Relaxed structures from a DFT study of the reaction Si-H* + Al(OiPr)3 → Si-Al(OiPr)2* + iPrOH (ligand exchange on a hydrogen-ended surface) on Si(100)-(2×1), with one H on each dimer atom

They can include metastable forms, forms that only their symmetry keeps from distorting, and reference structures, such as a clean host or a free molecule. Many lattices were held, and may come from another functional. Learned potentials proposed many of the starting structures, and made any amorphous part.

A slab (1 Al, 9 C, 45 H, 3 O and 56 Si atoms), relaxed in r2SCAN+rVV10 with the first 32 atoms held:
114
Lattice="10.8715 0 0 0 10.8715 0 0 0 27.5" pbc="T T F"
H 0.806 0.806 6.005
H 6.239 0.804 6
H 1.912 1.912 6.005
H 7.35 1.914 6
H 3.524 3.524 6.005
H 8.957 3.522 6
H 4.63 4.63 6.005
H 10.068 4.632 6
H 0.804 6.239 6
H 6.242 6.242 6.005
H 7.348 7.348 6.005
H 1.914 7.35 6
H 3.522 8.957 6
H 8.959 8.959 6.005
H 4.632 10.068 6
H 10.066 10.066 6.005
Si 0 0 6.928
Si 5.436 0 6.928
Si 2.718 2.718 6.928
Si 8.154 2.718 6.928
Si 0 5.436 6.928
Si 5.436 5.436 6.928
Si 2.718 8.154 6.928
Si 8.154 8.154 6.928
Si 4.077 1.359 8.287
Si 9.513 1.359 8.287
Si 1.359 4.077 8.287
Si 6.795 4.077 8.287
Si 4.077 6.795 8.287
Si 9.513 6.795 8.287
Si 1.359 9.513 8.287
Si 6.795 9.513 8.287
Si 8.132 0.024 9.642
Si 5.46 2.695 9.641
Si 10.847 2.74 9.643
Si 8.178 5.409 9.639
Si 2.694 5.461 9.642
Si 0.024 8.131 9.642
Si 5.412 8.176 9.642
Si 2.74 10.849 9.641
Si 1.359 1.359 10.915
Si 4.078 4.078 10.911
Si 6.793 6.788 10.908
Si 9.515 9.515 10.915
Si 6.799 1.363 11.081
Si 9.512 4.076 11.083
Si 1.358 6.795 11.083
Si 4.073 9.512 11.078
Si 0.004 -0.001 12.237
Si 2.718 2.723 12.222
Si 5.438 5.432 12.23
Si 8.155 8.146 12.215
Si 5.432 0.006 12.469
Si 8.152 2.724 12.49
Si 10.87 5.434 12.483
Si 2.716 8.154 12.483
Si 9.6 1.297 13.729
Si 4.002 1.443 13.709
Si 1.436 3.997 13.72
Si 6.719 4.16 13.736
Si 4.156 6.718 13.714
Si 9.43 6.871 13.718
Si 6.856 9.425 13.692
Si 1.284 9.588 13.733
Si 2.228 0.509 14.938
Si 4.923 3.226 14.941
Si 3.224 4.932 14.934
Si 5.935 7.656 14.938
Si 8.672 10.336 14.867
Si 0.523 2.209 14.956
Si 7.644 5.956 14.951
Si 10.372 8.64 14.952
H 8.172 10.784 16.223
H 2.651 0.143 16.319
H 0.163 2.604 16.346
H 5.276 2.843 16.339
H 2.849 5.309 16.33
H 8.037 5.574 16.337
H 5.515 8.07 16.305
H 10.726 8.254 16.344
H 7.7 2.46 16.778
H 1.065 9.874 17.56
H 9.169 2.3 17.767
C 8.121 2.615 17.778
H 6.824 7.02 17.824
O 8.139 8.568 17.915
H 8.082 3.686 18
Al 8.528 10.217 18.023
O 10.146 10.726 18.059
H 1.391 1.344 18.345
O 7.318 0.438 18.503
C 0.54 10.237 18.458
C 7.299 7.65 18.591
H 5.626 9.016 18.719
C 7.349 1.817 18.819
H 6.303 2.162 18.821
H 8.928 6.264 18.891
H 10.716 8.255 18.977
C 1.341 0.511 19.051
H 2.36 0.194 19.288
C 6.2 8.353 19.371
C 0.406 9.076 19.429
C 8.144 6.75 19.478
H 1.39 8.701 19.727
H 5.52 7.622 19.819
H 7.527 5.975 19.944
H 0.863 0.868 19.969
H 8.977 1.691 20.222
C 7.931 2.017 20.21
H 6.628 8.964 20.174
H 8.62 7.336 20.272
H 10.749 9.402 20.333
H 7.896 3.069 20.507
H 7.373 1.429 20.943

A slab (1 Al, 9 C, 45 H, 3 O and 56 Si atoms), relaxed in r2SCAN+rVV10 with the first 32 atoms held:
114
Lattice="10.8715 0 0 0 10.8715 0 0 0 27.5" pbc="T T F"
H 0.806 0.806 6.005
H 6.239 0.804 6
H 1.912 1.912 6.005
H 7.35 1.914 6
H 3.524 3.524 6.005
H 8.957 3.522 6
H 4.63 4.63 6.005
H 10.068 4.632 6
H 0.804 6.239 6
H 6.242 6.242 6.005
H 7.348 7.348 6.005
H 1.914 7.35 6
H 3.522 8.957 6
H 8.959 8.959 6.005
H 4.632 10.068 6
H 10.066 10.066 6.005
Si 0 0 6.928
Si 5.436 0 6.928
Si 2.718 2.718 6.928
Si 8.154 2.718 6.928
Si 0 5.436 6.928
Si 5.436 5.436 6.928
Si 2.718 8.154 6.928
Si 8.154 8.154 6.928
Si 4.077 1.359 8.287
Si 9.513 1.359 8.287
Si 1.359 4.077 8.287
Si 6.795 4.077 8.287
Si 4.077 6.795 8.287
Si 9.513 6.795 8.287
Si 1.359 9.513 8.287
Si 6.795 9.513 8.287
Si 8.131 0.025 9.644
Si 5.462 2.692 9.64
Si 10.847 2.741 9.64
Si 8.178 5.41 9.642
Si 2.693 5.461 9.642
Si 0.019 8.134 9.642
Si 5.413 8.174 9.64
Si 2.744 10.847 9.642
Si 1.355 1.356 10.909
Si 4.08 4.076 10.907
Si 6.796 6.793 10.912
Si 9.51 9.515 10.921
Si 6.799 1.363 11.086
Si 9.512 4.073 11.084
Si 1.353 6.798 11.079
Si 4.082 9.511 11.081
Si 10.869 0.007 12.234
Si 2.712 2.722 12.213
Si 5.439 5.43 12.224
Si 8.141 8.16 12.23
Si 8.162 2.714 12.497
Si 10.862 5.441 12.48
Si 2.714 8.157 12.475
Si 5.451 10.864 12.482
Si 9.584 1.265 13.742
Si 3.996 1.43 13.691
Si 1.434 4.004 13.709
Si 6.73 4.165 13.731
Si 4.159 6.724 13.7
Si 9.424 6.881 13.716
Si 6.898 9.453 13.743
Si 1.279 9.59 13.719
Si 2.215 0.513 14.927
Si 0.509 2.217 14.929
Si 4.913 3.227 14.9
Si 3.221 4.94 14.921
Si 7.629 5.979 14.95
Si 5.918 7.673 14.938
Si 10.343 8.679 14.92
Si 8.648 10.398 15.034
H 2.629 0.147 16.318
H 0.147 2.611 16.323
H 5.257 2.82 16.306
H 2.857 5.297 16.326
H 8.015 5.614 16.344
H 5.45 8.026 16.306
H 10.753 8.257 16.294
H 7.707 3.129 16.828
H 6.271 0.911 17.078
H 0.326 0.048 17.347
Al 8.258 10.397 17.461
O 7.566 8.856 17.685
O 6.861 0.792 17.838
C 7.951 2.989 17.885
H 8.95 2.557 17.968
H 6.488 7.222 18.203
C 0.026 0.043 18.412
H 7.948 3.975 18.359
O 9.487 0.123 18.499
H 5.932 2.51 18.469
H 8.924 6.77 18.513
C 6.941 2.098 18.566
H 0.279 2.185 18.625
H 0.087 8.755 18.555
C 7.138 7.97 18.689
H 1.728 1.241 19.009
C 0.53 9.627 19.043
H 1.618 9.551 18.958
C 0.636 1.26 19.085
C 8.328 7.243 19.298
H 5.48 9.222 19.284
C 6.322 8.699 19.746
H 8.967 7.95 19.836
C 7.249 1.793 20.01
H 7.998 6.471 20.001
H 0.363 1.274 20.145
H 8.226 1.312 20.092
H 0.26 9.602 20.104
H 6.95 9.436 20.26
H 6.484 1.148 20.447
H 5.93 8.004 20.495
H 7.269 2.733 20.569

A slab (1 Al, 9 C, 45 H, 3 O and 56 Si atoms), relaxed in r2SCAN+rVV10 with the first 32 atoms held:
114
Lattice="10.8715 0 0 0 10.8715 0 0 0 27.5" pbc="T T F"
H 0.806 0.806 6.005
H 6.239 0.804 6
H 1.912 1.912 6.005
H 7.35 1.914 6
H 3.524 3.524 6.005
H 8.957 3.522 6
H 4.63 4.63 6.005
H 10.068 4.632 6
H 0.804 6.239 6
H 6.242 6.242 6.005
H 7.348 7.348 6.005
H 1.914 7.35 6
H 3.522 8.957 6
H 8.959 8.959 6.005
H 4.632 10.068 6
H 10.066 10.066 6.005
Si 0 0 6.928
Si 5.436 0 6.928
Si 2.718 2.718 6.928
Si 8.154 2.718 6.928
Si 0 5.436 6.928
Si 5.436 5.436 6.928
Si 2.718 8.154 6.928
Si 8.154 8.154 6.928
Si 4.077 1.359 8.287
Si 9.513 1.359 8.287
Si 1.359 4.077 8.287
Si 6.795 4.077 8.287
Si 4.077 6.795 8.287
Si 9.513 6.795 8.287
Si 1.359 9.513 8.287
Si 6.795 9.513 8.287
Si 8.129 0.022 9.641
Si 5.461 2.692 9.639
Si 10.849 2.742 9.642
Si 8.177 5.412 9.642
Si 2.694 5.459 9.64
Si 0.024 8.132 9.641
Si 5.414 8.177 9.643
Si 2.74 10.848 9.643
Si 1.358 1.36 10.916
Si 4.08 4.075 10.907
Si 6.796 6.794 10.915
Si 9.51 9.512 10.914
Si 6.793 1.355 11.08
Si 9.513 4.077 11.082
Si 1.361 6.798 11.079
Si 4.076 9.511 11.083
Si 10.864 0.003 12.228
Si 2.728 2.715 12.223
Si 5.432 5.434 12.223
Si 8.16 8.147 12.232
Si 8.147 2.717 12.477
Si 0.003 5.441 12.477
Si 2.719 8.152 12.485
Si 5.433 10.87 12.485
Si 9.583 1.293 13.725
Si 4.002 1.434 13.729
Si 1.448 4.007 13.7
Si 6.712 4.15 13.71
Si 4.157 6.713 13.723
Si 9.442 6.867 13.73
Si 6.861 9.42 13.717
Si 1.276 9.592 13.713
Si 2.192 0.516 14.926
Si 0.513 2.23 14.915
Si 4.933 3.224 14.945
Si 3.227 4.925 14.942
Si 7.651 5.924 14.934
Si 5.952 7.625 14.943
Si 8.662 10.347 14.91
Si 10.376 8.656 14.951
H 2.517 0.154 16.331
H 0.173 2.638 16.307
H 5.328 2.852 16.335
H 2.837 5.302 16.333
H 8.017 5.522 16.324
H 5.604 7.989 16.342
H 10.778 8.307 16.34
H 8.234 10.754 16.301
H 4.687 10.366 16.802
H 9.109 2.015 17.185
H 8.991 7.329 17.607
H 3.897 8.233 17.804
C 4.784 10.208 17.892
H 2.736 9.536 18.135
O 6.074 9.681 18.141
H 5.347 1.387 18.312
C 8.957 1.948 18.277
H 7.62 3.641 18.324
C 3.752 9.18 18.329
Al 7.651 10.27 18.278
H 3.594 1.086 18.354
H 10.525 0.471 18.521
O 7.887 1.056 18.518
H 9.332 4.063 18.53
O 8.903 9.164 18.521
C 4.576 0.667 18.597
C 9.018 7.754 18.626
H 0.195 2.15 18.739
H 0.304 7.883 18.664
C 8.562 3.326 18.779
C 10.243 1.451 18.918
H 6.909 7.39 18.955
C 10.366 7.433 19.246
H 10.528 6.353 19.294
C 7.87 7.157 19.422
H 3.853 8.994 19.403
H 7.971 6.07 19.491
H 4.628 0.524 19.681
H 8.432 3.31 19.866
H 10.105 1.351 19.999
H 10.413 7.837 20.262
H 7.868 7.567 20.438

A slab (1 Al, 9 C, 45 H, 3 O and 56 Si atoms), relaxed in r2SCAN+rVV10 with the first 32 atoms held:
114
Lattice="10.8715 0 0 0 10.8715 0 0 0 27.5" pbc="T T F"
H 0.806 0.806 6.005
H 6.239 0.804 6
H 1.912 1.912 6.005
H 7.35 1.914 6
H 3.524 3.524 6.005
H 8.957 3.522 6
H 4.63 4.63 6.005
H 10.068 4.632 6
H 0.804 6.239 6
H 6.242 6.242 6.005
H 7.348 7.348 6.005
H 1.914 7.35 6
H 3.522 8.957 6
H 8.959 8.959 6.005
H 4.632 10.068 6
H 10.066 10.066 6.005
Si 0 0 6.928
Si 5.436 0 6.928
Si 2.718 2.718 6.928
Si 8.154 2.718 6.928
Si 0 5.436 6.928
Si 5.436 5.436 6.928
Si 2.718 8.154 6.928
Si 8.154 8.154 6.928
Si 4.077 1.359 8.287
Si 9.513 1.359 8.287
Si 1.359 4.077 8.287
Si 6.795 4.077 8.287
Si 4.077 6.795 8.287
Si 9.513 6.795 8.287
Si 1.359 9.513 8.287
Si 6.795 9.513 8.287
Si 8.133 0.024 9.642
Si 5.461 2.694 9.641
Si 10.847 2.739 9.643
Si 8.178 5.41 9.643
Si 2.694 5.461 9.64
Si 0.022 8.131 9.642
Si 5.41 8.177 9.64
Si 2.739 10.849 9.643
Si 1.354 1.357 10.919
Si 4.077 4.076 10.907
Si 6.791 6.793 10.91
Si 9.515 9.517 10.916
Si 6.802 1.362 11.082
Si 9.512 4.072 11.085
Si 1.356 6.793 11.081
Si 4.075 9.512 11.081
Si 2.715 2.724 12.22
Si 5.437 5.429 12.224
Si 8.15 8.156 12.218
Si -0.001 10.869 12.246
Si 5.438 0.006 12.472
Si 8.157 2.717 12.497
Si 0 5.43 12.482
Si 2.713 8.153 12.479
Si 9.599 1.289 13.749
Si 4.004 1.444 13.7
Si 1.436 3.994 13.724
Si 6.717 4.156 13.729
Si 4.147 6.71 13.704
Si 9.429 6.87 13.704
Si 6.862 9.435 13.711
Si 1.288 9.585 13.737
Si 2.24 0.506 14.937
Si 4.925 3.223 14.938
Si 3.225 4.929 14.938
Si 7.637 5.96 14.931
Si 5.925 7.648 14.918
Si 10.368 8.634 14.942
Si 8.672 10.338 14.919
Si 0.529 2.204 14.964
H 2.683 0.137 16.312
H 5.292 2.831 16.328
H 2.849 5.314 16.33
H 8.014 5.618 16.331
H 5.523 8.028 16.301
H 10.701 8.226 16.332
H 8.241 10.683 16.327
H 0.161 2.578 16.358
H 8.002 3.279 16.931
H 0.666 10.377 17.266
H 10.1 4.194 17.877
O 8.938 1.825 18.014
C 8.256 3.062 17.984
H 7.133 7.975 17.982
H 4.901 9.25 18.223
H 0.83 8.11 18.315
Al 8.656 0.199 18.361
C 0.515 10.249 18.353
H 6.32 2.21 18.46
C 9.199 4.141 18.495
H 8.717 5.123 18.492
H 2.314 9.063 18.539
O 10.002 10.068 18.591
H 0.514 1.511 18.727
H 6.429 3.967 18.702
C 6.971 3.021 18.794
C 1.252 8.997 18.794
H 2.114 0.747 18.852
O 7.135 10.532 18.853
C 1.047 0.616 19.058
C 7.294 8.116 19.056
H 8.371 8.16 19.238
C 5.112 9.361 19.291
H 9.5 3.908 19.521
C 6.613 9.395 19.52
H 6.885 7.246 19.579
H 4.653 10.291 19.635
H 4.65 8.526 19.826
H 7.199 2.857 19.852
H 1.162 8.875 19.878
H 0.917 0.511 20.14
H 6.801 9.518 20.599

A slab (1 Al, 9 C, 45 H, 3 O and 56 Si atoms), relaxed in r2SCAN+rVV10 with the first 32 atoms held:
114
Lattice="10.8715 0 0 0 10.8715 0 0 0 27.5" pbc="T T F"
H 0.806 0.806 6.005
H 6.239 0.804 6
H 1.912 1.912 6.005
H 7.35 1.914 6
H 3.524 3.524 6.005
H 8.957 3.522 6
H 4.63 4.63 6.005
H 10.068 4.632 6
H 0.804 6.239 6
H 6.242 6.242 6.005
H 7.348 7.348 6.005
H 1.914 7.35 6
H 3.522 8.957 6
H 8.959 8.959 6.005
H 4.632 10.068 6
H 10.066 10.066 6.005
Si 0 0 6.928
Si 5.436 0 6.928
Si 2.718 2.718 6.928
Si 8.154 2.718 6.928
Si 0 5.436 6.928
Si 5.436 5.436 6.928
Si 2.718 8.154 6.928
Si 8.154 8.154 6.928
Si 4.077 1.359 8.287
Si 9.513 1.359 8.287
Si 1.359 4.077 8.287
Si 6.795 4.077 8.287
Si 4.077 6.795 8.287
Si 9.513 6.795 8.287
Si 1.359 9.513 8.287
Si 6.795 9.513 8.287
Si 8.132 0.024 9.642
Si 5.459 2.695 9.641
Si 10.847 2.74 9.643
Si 8.178 5.41 9.64
Si 2.694 5.461 9.642
Si 0.024 8.13 9.642
Si 5.411 8.177 9.641
Si 2.74 10.849 9.641
Si 1.359 1.359 10.915
Si 4.077 4.078 10.912
Si 6.792 6.789 10.908
Si 9.515 9.514 10.915
Si 6.798 1.363 11.081
Si 9.512 4.076 11.083
Si 1.358 6.795 11.084
Si 4.073 9.512 11.079
Si 2.716 2.723 12.223
Si 5.438 5.431 12.23
Si 8.154 8.147 12.215
Si 0.006 10.869 12.235
Si 5.432 0.006 12.472
Si 8.151 2.723 12.49
Si 10.87 5.433 12.484
Si 2.717 8.154 12.484
Si 9.601 1.295 13.724
Si 4 1.443 13.709
Si 1.435 3.996 13.723
Si 6.717 4.159 13.735
Si 4.157 6.718 13.715
Si 9.428 6.869 13.715
Si 6.856 9.423 13.695
Si 1.285 9.588 13.735
Si 2.228 0.51 14.94
Si 4.921 3.226 14.942
Si 3.224 4.933 14.936
Si 5.936 7.653 14.942
Si 10.369 8.639 14.948
Si 8.671 10.337 14.869
Si 0.519 2.208 14.958
Si 7.645 5.953 14.951
H 8.183 10.792 16.225
H 2.655 0.145 16.321
H 0.144 2.596 16.347
H 5.274 2.84 16.339
H 2.849 5.313 16.33
H 8.047 5.567 16.333
H 5.517 8.068 16.31
H 10.718 8.246 16.34
H 7.682 2.45 16.811
H 0.949 9.972 17.482
C 8.03 2.611 17.837
H 6.821 6.986 17.831
H 9.086 2.328 17.895
O 8.106 8.561 17.898
Al 8.467 10.214 18.047
H 7.942 3.679 18.06
O 10.065 10.763 18.175
H 1.331 1.376 18.395
C 0.489 10.262 18.44
O 7.22 0.411 18.477
C 7.309 7.616 18.59
C 7.211 1.784 18.819
H 6.161 2.113 18.765
H 8.975 6.261 18.818
H 5.61 8.94 18.791
H 10.708 8.246 18.866
C 1.323 0.502 19.052
H 2.355 0.177 19.21
C 0.435 9.033 19.331
C 8.2 6.721 19.436
C 6.225 8.287 19.415
H 1.439 8.64 19.519
H 7.615 5.927 19.909
H 5.581 7.538 19.886
H 0.899 0.802 20.015
C 7.708 1.968 20.245
H 8.688 7.304 20.224
H 6.669 8.903 20.206
H 8.752 1.644 20.317
H 10.853 9.289 20.295
H 7.652 3.018 20.55
H 7.107 1.373 20.936

A slab (1 Al, 9 C, 45 H, 3 O and 56 Si atoms), relaxed in r2SCAN+rVV10 with the first 32 atoms held:
114
Lattice="10.8715 0 0 0 10.8715 0 0 0 27.5" pbc="T T F"
H 0.806 0.806 6.006
H 6.239 0.804 6
H 1.912 1.912 6.006
H 7.35 1.914 6
H 3.524 3.524 6.006
H 8.957 3.522 6
H 4.63 4.63 6.006
H 10.068 4.632 6
H 0.804 6.239 6
H 6.242 6.242 6.006
H 7.348 7.348 6.006
H 1.914 7.35 6
H 3.522 8.957 6
H 8.959 8.959 6.006
H 4.632 10.068 6
H 10.066 10.066 6.006
Si 0 0 6.928
Si 5.436 0 6.928
Si 2.718 2.718 6.928
Si 8.154 2.718 6.928
Si 0 5.436 6.928
Si 5.436 5.436 6.928
Si 2.718 8.154 6.928
Si 8.154 8.154 6.928
Si 4.077 1.359 8.287
Si 9.513 1.359 8.287
Si 1.359 4.077 8.287
Si 6.795 4.077 8.287
Si 4.077 6.795 8.287
Si 9.513 6.795 8.287
Si 1.359 9.513 8.287
Si 6.795 9.513 8.287
Si 8.13 0.023 9.642
Si 5.459 2.695 9.642
Si 10.848 2.744 9.643
Si 8.178 5.413 9.64
Si 2.694 5.458 9.643
Si 0.024 8.13 9.643
Si 5.414 8.177 9.643
Si 2.741 10.849 9.641
Si 1.362 1.363 10.912
Si 4.077 4.076 10.915
Si 6.796 6.791 10.913
Si 9.511 9.512 10.915
Si 6.795 1.359 11.081
Si 9.514 4.083 11.083
Si 1.359 6.794 11.084
Si 4.074 9.512 11.08
Si 0 0.005 12.221
Si 2.722 2.715 12.233
Si 5.434 5.436 12.228
Si 8.158 8.144 12.23
Si 5.429 0.002 12.478
Si 8.149 2.728 12.477
Si 0.001 5.438 12.491
Si 2.718 8.151 12.483
Si 9.596 1.303 13.709
Si 4.003 1.434 13.731
Si 1.44 3.997 13.724
Si 6.717 4.159 13.721
Si 4.156 6.717 13.724
Si 9.437 6.873 13.741
Si 6.851 9.419 13.704
Si 1.278 9.593 13.71
Si 2.209 0.499 14.937
Si 0.517 2.207 14.945
Si 4.937 3.224 14.946
Si 3.231 4.925 14.943
Si 8.661 10.356 14.862
Si 7.644 5.941 14.952
Si 5.942 7.64 14.953
Si 10.373 8.671 14.951
H 8.179 10.859 16.202
H 2.568 0.108 16.33
H 0.16 2.588 16.34
H 5.33 2.85 16.335
H 2.851 5.305 16.337
H 8.011 5.536 16.339
H 5.548 8.024 16.337
H 10.783 8.334 16.34
H 8.726 2.549 16.924
H 4.832 10.27 17.172
H 9.468 6.998 17.682
O 8.284 8.646 17.824
C 8.472 2.684 17.981
Al 8.028 10.311 18.045
H 7.421 2.414 18.12
O 6.462 0.054 18.232
H 4.345 1.615 18.166
H 8.597 3.745 18.223
C 5.124 10.471 18.219
O 9.316 0.454 18.484
C 9.008 7.614 18.471
H 7.261 6.348 18.611
H 5.631 8.408 18.634
H 10.407 2.144 18.734
H 3.186 0.409 18.764
C 4.239 0.707 18.766
H 10.778 8.823 18.772
C 9.362 1.82 18.865
H 3.939 8.822 18.974
C 4.969 9.187 19.019
C 8.048 6.739 19.261
C 10.114 8.174 19.348
H 8.575 5.894 19.715
H 4.533 0.938 19.794
H 10.705 7.367 19.789
H 7.577 7.32 20.06
H 5.225 9.371 20.068
H 9.689 8.771 20.164
C 8.989 1.962 20.332
H 7.95 1.651 20.481
H 9.089 2.999 20.665
H 9.635 1.335 20.952

A slab (1 Al, 6 C, 37 H, 2 O and 56 Si atoms), relaxed in r2SCAN+rVV10 with the first 32 atoms held:
102
Lattice="10.8715 0 0 0 10.8715 0 0 0 27.5" pbc="T T F"
H 0.806 0.806 6.005
H 6.239 0.804 6
H 1.912 1.912 6.005
H 7.35 1.914 6
H 3.524 3.524 6.005
H 8.957 3.522 6
H 4.63 4.63 6.005
H 10.068 4.632 6
H 0.804 6.239 6
H 6.242 6.242 6.005
H 7.348 7.348 6.005
H 1.914 7.35 6
H 3.522 8.957 6
H 8.959 8.959 6.005
H 4.632 10.068 6
H 10.066 10.066 6.005
Si 0 0 6.928
Si 5.436 0 6.928
Si 2.718 2.718 6.928
Si 8.154 2.718 6.928
Si 0 5.436 6.928
Si 5.436 5.436 6.928
Si 2.718 8.154 6.928
Si 8.154 8.154 6.928
Si 4.077 1.359 8.287
Si 9.513 1.359 8.287
Si 1.359 4.077 8.287
Si 6.795 4.077 8.287
Si 4.077 6.795 8.287
Si 9.513 6.795 8.287
Si 1.359 9.513 8.287
Si 6.795 9.513 8.287
Si 8.13 0.024 9.641
Si 5.459 2.695 9.641
Si 10.848 2.742 9.641
Si 8.178 5.411 9.641
Si 2.695 5.459 9.643
Si 0.023 8.13 9.64
Si 5.413 8.175 9.642
Si 2.744 10.847 9.641
Si 1.361 1.359 10.907
Si 4.078 4.077 10.915
Si 6.793 6.79 10.912
Si 9.512 9.512 10.911
Si 6.795 1.361 11.082
Si 9.511 4.075 11.083
Si 1.357 6.795 11.081
Si 4.078 9.51 11.082
Si 0.001 0.004 12.219
Si 2.714 2.719 12.224
Si 5.439 5.431 12.231
Si 8.152 8.152 12.222
Si 5.437 0 12.481
Si 8.152 2.718 12.485
Si 10.869 5.437 12.483
Si 2.715 8.153 12.481
Si 9.589 1.275 13.71
Si 3.995 1.434 13.713
Si 1.433 3.999 13.721
Si 6.716 4.15 13.732
Si 4.15 6.714 13.717
Si 9.427 6.873 13.719
Si 6.879 9.435 13.715
Si 1.277 9.593 13.712
Si 2.205 0.508 14.932
Si 0.499 2.208 14.934
Si 4.922 3.217 14.938
Si 3.224 4.925 14.939
Si 7.64 5.946 14.944
Si 5.938 7.65 14.928
Si 10.353 8.672 14.925
Si 8.649 10.384 14.96
H 2.585 0.128 16.326
H 0.118 2.575 16.33
H 5.289 2.821 16.328
H 2.846 5.305 16.333
H 8.022 5.585 16.343
H 5.549 8.044 16.315
H 10.752 8.284 16.31
Al 8.165 0.171 17.239
H 8.177 8.152 17.379
O 8.078 1.814 17.61
H 6.728 4.052 18.071
H 9.293 4.106 18.082
C 8.129 8.484 18.434
O 8 9.901 18.48
H 5.993 8.184 18.592
H 10.277 8.555 18.657
C 8.042 2.531 18.842
H 5.885 2.698 18.844
H 10.188 2.81 18.895
C 6.763 3.346 18.907
C 9.276 3.412 18.928
H 6.963 6.759 19.008
H 9.556 6.991 19.075
C 6.911 7.849 19.08
C 9.416 8.075 19.127
H 8.051 1.815 19.678
H 6.711 3.909 19.843
H 9.277 3.99 19.856
H 6.862 8.129 20.136
H 9.383 8.375 20.178

A slab (1 Al, 6 C, 37 H, 2 O and 56 Si atoms), relaxed in r2SCAN+rVV10 with the first 32 atoms held:
102
Lattice="10.8715 0 0 0 10.8715 0 0 0 27.5" pbc="T T F"
H 0.806 0.806 6.005
H 6.239 0.804 6
H 1.912 1.912 6.005
H 7.35 1.914 6
H 3.524 3.524 6.005
H 8.957 3.522 6
H 4.63 4.63 6.005
H 10.068 4.632 6
H 0.804 6.239 6
H 6.242 6.242 6.005
H 7.348 7.348 6.005
H 1.914 7.35 6
H 3.522 8.957 6
H 8.959 8.959 6.005
H 4.632 10.068 6
H 10.066 10.066 6.005
Si 0 0 6.928
Si 5.436 0 6.928
Si 2.718 2.718 6.928
Si 8.154 2.718 6.928
Si 0 5.436 6.928
Si 5.436 5.436 6.928
Si 2.718 8.154 6.928
Si 8.154 8.154 6.928
Si 4.077 1.359 8.287
Si 9.513 1.359 8.287
Si 1.359 4.077 8.287
Si 6.795 4.077 8.287
Si 4.077 6.795 8.287
Si 9.513 6.795 8.287
Si 1.359 9.513 8.287
Si 6.795 9.513 8.287
Si 8.129 0.024 9.642
Si 5.458 2.695 9.642
Si 10.848 2.742 9.641
Si 8.178 5.41 9.641
Si 2.694 5.459 9.643
Si 0.023 8.131 9.641
Si 5.412 8.177 9.641
Si 2.742 10.849 9.641
Si 1.36 1.361 10.911
Si 4.076 4.077 10.915
Si 6.792 6.79 10.91
Si 9.513 9.513 10.911
Si 6.794 1.361 11.082
Si 9.511 4.075 11.083
Si 1.357 6.795 11.081
Si 4.078 9.513 11.082
Si 10.87 0.006 12.223
Si 2.714 2.719 12.228
Si 5.436 5.434 12.229
Si 8.153 8.149 12.217
Si 5.437 0.002 12.482
Si 8.151 2.718 12.486
Si 10.869 5.436 12.482
Si 2.715 8.156 12.48
Si 9.587 1.278 13.718
Si 3.997 1.437 13.72
Si 1.433 4.001 13.723
Si 6.715 4.153 13.727
Si 4.151 6.719 13.716
Si 9.427 6.871 13.716
Si 6.883 9.436 13.707
Si 1.278 9.596 13.713
Si 2.205 0.51 14.937
Si 0.499 2.212 14.939
Si 4.923 3.226 14.939
Si 3.224 4.931 14.937
Si 7.641 5.945 14.942
Si 5.942 7.654 14.924
Si 10.355 8.668 14.923
Si 8.652 10.379 14.963
H 2.582 0.129 16.332
H 0.115 2.58 16.335
H 5.295 2.843 16.329
H 2.849 5.31 16.332
H 8.024 5.574 16.336
H 5.558 8.056 16.311
H 10.758 8.275 16.305
Al 8.009 0.041 17.236
H 8.189 7.986 17.349
O 7.653 1.633 17.677
H 6.588 4.031 18.113
C 8.128 8.321 18.401
O 7.91 9.726 18.438
H 5.134 1.954 18.529
H 8.293 4.005 18.593
H 6.016 7.895 18.578
H 10.27 8.525 18.612
C 7.24 2.154 18.941
C 7.291 3.668 18.87
H 7.072 6.537 19.009
H 9.647 6.922 19.045
C 6.955 7.623 19.064
C 9.441 7.996 19.089
C 5.853 1.642 19.292
H 5.851 0.55 19.354
H 7.947 1.81 19.712
H 7.025 4.11 19.834
H 6.896 7.917 20.116
H 9.396 8.302 20.138
H 5.525 2.038 20.257
